DFT results

Task: estimate the PBEsol on HSE06 geometries result for a gold-for-aluminum substitution (AuAl) in sapphire (alumina) (charge 0, spin 1, about C3 symmetry, nucleus: O with 4 Al at 1.85 to 1.97 Å, 4.75 Å from the atom with the most spin, mean of 3 alike).
Answer: a_iso(¹⁷O) -1.83 MHz, anisotropic ¹⁷O hyperfine coupling constant b (A∥ = a + 2b) -1.08 MHz, ¹⁷O NQCC 2.38 MHz and site spin magnetisation (Voronoi-cell integration) 0.013 electrons

Q: What does HSE06 give for Sc on Hf's site in monoclinic HfO2 (P21/c) (charge +1, spin 1, about C1 symmetry, nucleus: O with 2 Hf at 2.16 to 2.27 Å and 1 Sc at 2.19 Å, 2.72 Å from the atom with the most spin) (remark: a lower, rearranged state exists)?
A: The a_iso(¹⁷O) is -26.0 MHz, the anisotropic ¹⁷O hyperfine coupling constant b (A∥ = a + 2b) is -57.5 MHz, the ¹⁷O NQCC is -13.4 MHz, the asymmetry of the EFG tensor is 0.11, the site spin magnetisation (Voronoi-cell integration) is 0.806 electrons and the l = 0 projected spin population in the atom's PAW sphere is 0.012 electrons.

Q: What does PBEsol on HSE06 geometries give for a gallium-for-zirconium substitution paired with a nitrogen-for-oxygen substitution (GaZr–NO) in baddeleyite (zirconia) (charge -1, spin 1/2, on the O site with 3 Zr at a mean 2.09 Å, about C1 symmetry, nucleus: O with 4 Zr at 2.13 to 2.30 Å, 3.06 Å from the atom with the most spin) (remark: this charge is never the stable one)?
A: The a_iso(¹⁷O) is -3.75 MHz, the anisotropic ¹⁷O hyperfine coupling constant b (A∥ = a + 2b) is -2.24 MHz, the ¹⁷O NQCC is -0.75 MHz and the site spin magnetisation (Voronoi-cell integration) is 0.014 electrons.